Computed values

Formula & Symmetry & Method & Result \\
\hline
Ba$_{2}$Nb$_{2}$O$_{7}$ & C2/m & r2SCAN & mean phonon frequency ⟨ω⟩ for Ba atoms 99 cm-1; mean phonon frequency ⟨ω⟩ for Nb atoms 271 cm-1; mean phonon frequency ⟨ω⟩ for O atoms 390 cm-1 \\
Ba3BiO & Pm-3m & r2SCAN+rVV10 & mean phonon frequency ⟨ω⟩ for Ba atoms 77 cm-1; mean phonon frequency ⟨ω⟩ for Bi atoms 60 cm-1; mean phonon frequency ⟨ω⟩ for O atoms 242 cm-1 \\
Tl3Co(NO2)6 & Fm-3 & r2SCAN+U & mean phonon frequency ⟨ω⟩ for Tl atoms 39 cm-1; mean phonon frequency ⟨ω⟩ for Co atoms 329 cm-1; mean phonon frequency ⟨ω⟩ for N atoms 819 cm-1; mean phonon frequency ⟨ω⟩ for O atoms 438 cm-1 \\
B$_{6}$BiFeO$_{18}$Sr$_{6}$ & R$\bar{3}$ & r2SCAN+U & mean phonon frequency ⟨ω⟩ for Sr atoms 134 cm-1; mean phonon frequency ⟨ω⟩ for Bi atoms 103 cm-1; mean phonon frequency ⟨ω⟩ for Fe atoms 251 cm-1; mean phonon frequency ⟨ω⟩ for B atoms 894 cm-1; mean phonon frequency ⟨ω⟩ for O atoms 455 cm-1 \\
AmAsO$_{4}$ (americium arsenate) & I4$_{1}$/a & r2SCAN & mean phonon frequency ⟨ω⟩ for Am atoms 104 cm-1; mean phonon frequency ⟨ω⟩ for As atoms 330 cm-1; mean phonon frequency ⟨ω⟩ for O atoms 454 cm-1 \\
Cl$_{3}$HgTl & Pnma & r2SCAN+rVV10 & mean phonon frequency ⟨ω⟩ for Tl atoms 41 cm-1; mean phonon frequency ⟨ω⟩ for Hg atoms 65 cm-1; mean phonon frequency ⟨ω⟩ for Cl atoms 143 cm-1 \\
La$_{2}$S$_{5}$Sn & Pbam & r2SCAN & ⟨ω$_{ph}$⟩ 181 cm-1; Debye temperature from the mean phonon frequency 348 K; largest gap in the vibrational density of states (VDOS) 0 cm-1; energy of zero-point lattice vibrations 33.7 meV per atom; specific heat at constant volume at 298 K 0.333 J/g·K \\
HfNO$_{3}$Ta & P2$_{1}$ & r2SCAN & mean phonon frequency ⟨ω⟩ for Hf atoms 168 cm-1; mean phonon frequency ⟨ω⟩ for Ta atoms 184 cm-1; mean phonon frequency ⟨ω⟩ for O atoms 478 cm-1; mean phonon frequency ⟨ω⟩ for N atoms 578 cm-1 \\